First-principles data

When the surface reaction (CH3)2NNH2_ads → CH3N(CH2)NH2_ads + H_ads on Ru(0001) with 2.0 × 10¹⁴ cm⁻² of preadsorbed CH2CHCHCH2 (1.02 nm² of surface per periodic cell) is calculated with optB88-vdW//rev-vdW-DF2 (remark: the same calculation in rev-vdW-DF2 missed its lab check on clean surfaces' barriers; any barrier to entering the layer is left out), the Ea,app (from the gas-phase reactant) is -0.60 eV. When the surface reaction CH3OH_ads → CH2OH_ads + H_ads on Rh(111) with 3.0 × 10¹⁴ cm⁻² of preadsorbed PF3 (1.01 nm² of surface per periodic cell) is calculated with RPBE//rev-vdW-DF2 (remark: any barrier to entering the layer is left out), the Ea,app (from the gas-phase reactant) is 0.85 eV. We ran RPBE//rev-vdW-DF2 on the surface reaction CH3CH(CH3)OH* → CH3C(CH3)OH* + H* over Ir(111) in the presence of 3.1 adsorbed acac groups per nm² (1.61 nm² cell, acac: acetylacetonate) (remark: the layer has a lower arrangement that the search missed; the layer rearranges into a higher form than its reference, and a lower one may exist; the search may have missed a lower arrangement of the layer; a lower path, on which other bonds change too, may exist; the barrier may be too low, as DFT didn't follow the whole path) and found that its Ea,app (from the gas-phase reactant) is 3.23 eV. We ran optB88-vdW//rev-vdW-DF2 on the surface reaction MoF6_ads → MoF5_ads + F_ads on Mo(321) with 5.4 × 10¹⁴ cm⁻² of preadsorbed CH3 (1.11 nm² of surface per periodic cell) (remark: the same calculation in rev-vdW-DF2 missed its lab check on clean surfaces' barriers; further bonds break past the saddle) and found that its Ea,app (from the gas-phase reactant) is -3.60 eV.